Calculated properties

Q: What does LAK give for tetragonal ZrPbO3 (P4mm, tetragonal) (remark: doubtful: it includes the strain energy of another functional's geometry)?
A: The energy of formation is -2.84 eV/atom.